First-principles data

HSE gives Na2CeUTe4 (No. 10) a computed least direct gap of 1.33 eV.
HSE predicts that NiRuTeO6 (No. 163) has a computed least direct gap of 1.10 eV.
r2SCAN+rVV10 predicts that Rb5SbO4Cl2 (Amm2) has a computed least direct gap of 3.53 eV and a computed band gap with spin-orbit coupling of 3.54 eV.
HSE predicts that hexagonal La2O2S (P-3m1) has a computed least direct gap of 4.42 eV and a computed band gap with spin-orbit coupling of 4.07 eV.
HSE predicts that NaPdF4 (No. 14) has a computed least direct gap of 2.73 eV.
r²SCAN gives AcMgH5 (Cmcm) a computed least direct gap of 2.41 eV and a computed band gap with spin-orbit coupling of 2.39 eV.
HSE gives YO(NO3) (No. 39) a computed least direct gap of 4.86 eV and a computed band gap with spin-orbit coupling of 4.65 eV.
HSE predicts that LiHgNpO5 (C2/c) has a computed least direct gap of 2.67 eV, a computed band gap with spin-orbit coupling of 2.28 eV and a computed least direct gap with spin-orbit coupling of 2.28 eV.
HSE predicts that CsCeCu2Cl8 (C2/m) has a computed least direct gap of 2.18 eV.
HSE gives Cs2NaTlI4 (No. 10) a computed least direct gap of 4.18 eV, a computed band gap with spin-orbit coupling of 3.69 eV and a computed least direct gap with spin-orbit coupling of 3.83 eV.
HSE predicts that AlTeS3 (No. 14) has a computed least direct gap of 0.78 eV, a computed band gap with spin-orbit coupling of 0.74 eV and a computed least direct gap with spin-orbit coupling of 0.76 eV.
HSE predicts that HgMnTeO6 (P312) has a computed least direct gap of 3.42 eV and a computed band gap with spin-orbit coupling of 2.73 eV.
HSE predicts that Li2CeCl6 (No. 163) has a computed least direct gap of 3.22 eV and a computed band gap with spin-orbit coupling of 3.14 eV.
HSE predicts that KCr(CO3)(PO4) (No. 4) has a computed least direct gap of 2.35 eV.
HSE predicts that CsNiGaF6 (No. 74) has a computed least direct gap of 5.94 eV.
r²SCAN predicts that Na2TaNbN4 (No. 10) has a computed least direct gap of 1.39 eV and a computed band gap with spin-orbit coupling of 1.35 eV.
r2SCAN+rVV10 predicts that TaF5 (No. 12) has a computed least direct gap of 6.32 eV and a computed band gap with spin-orbit coupling of 6.28 eV.
HSE predicts that AgBi4F13 (No. 82) has a computed least direct gap of 5.74 eV, a computed band gap with spin-orbit coupling of 4.81 eV and a computed least direct gap with spin-orbit coupling of 4.85 eV.
HSE gives InSbS4 (P2/m) a computed least direct gap of 1.49 eV, a computed band gap with spin-orbit coupling of 1.12 eV and a computed least direct gap with spin-orbit coupling of 1.49 eV.
GW (G0W0 from r2SCAN) predicts that Cd5Te4S (No. 160) has a computed least direct gap of 1.37 eV, a quasiparticle weight at valence top of 0.77, a quasiparticle weight at conduction bottom of 0.78, a computed band gap with spin-orbit coupling of 1.11 eV and a computed least direct gap with spin-orbit coupling of 1.11 eV.
r²SCAN gives Sr3TeO6 (No. 148) a computed least direct gap of 4.44 eV and a computed band gap with spin-orbit coupling of 4.12 eV.
HSE predicts that CaP3O9 (No. 20) has a computed least direct gap of 0.89 eV.
HSE gives RbKAs (Pmma) a computed least direct gap of 0.09 eV.
HSE predicts that RbNa2Tl3Cl6 (No. 12) has a computed least direct gap of 4.41 eV, a computed band gap with spin-orbit coupling of 4.00 eV and a computed least direct gap with spin-orbit coupling of 4.20 eV.